Simulation summary

| Compound | System | Method | Length of the W-Cl bond being cleaved [Å] | Mayer bond order for the W-Cl bond being cleaved | d(Si–Si) of the breaking bond [Å] | Breaking-bond Si-Si bond order (Mayer) | Bond-forming W···Si distance [Å] | W–Si Mayer bond order (forming bond) |
|---|---|---|---|---|---|---|---|---|
| gas-phase silylation TS for WOCl$_{4}$ + Si$_{2}$Cl$_{6}$ → WO(SiCl$_{3}$)Cl$_{3}$ + SiCl$_{4}$ | on the singlet potential energy surface | ωB97X-D3(BJ) | 2.67 | 0.37 | 2.80 | 0.44 | 3.23 | 0.25 |